tetragonal ZrO2(101) covered by orthorhombic Mo2C(101); r²SCAN+rVV10; shortest interatomic distance across the interface 2.09 Å; interface dipole Δ -0.237 eV
cubic InAs(110) covered by hexagonal Ti2AlC(0001); r²SCAN+rVV10; shortest interatomic distance across the interface 2.46 Å; interface dipole Δ 0.578 eV
I41/amd TiO2(101) on R-3m Sr3P2O8(01-12); r²SCAN+rVV10; ideal work of separation (W_sep) 1.27 J/m2; shortest interatomic distance across the interface 2.07 Å; interface dipole Δ 1.24 eV
cubic NaBr(100)/cubic Mg3NF3(100) heterojunction, lattice match 2; r²SCAN+rVV10 with HSE06 band edges; VBO (NaBr − Mg3NF3) -1.17 eV; CBO (NaBr − Mg3NF3) -1.32 eV
Er2 Ir1 Ru1 (P4/mmm, No. 123), (114) slab; r2SCAN meta-GGA; surface formation energy 2.0 J/m2
cubic ZnS(100) covered by orthorhombic perovskite SrRuO3(010); r²SCAN+rVV10; shortest interatomic distance across the interface 1.91 Å; interface dipole Δ 0.765 eV
B5 Co1 Ta3 (R32, No. 155), (10-12) slab, non-spin-polarized; r2SCAN meta-GGA; work function 4.5 eV
ordered CaMgHf1.5Zr0.5O6 (P4_1, No. 76), (100) slab; r2SCAN meta-GGA; E_vac − E_VBM 5.1 eV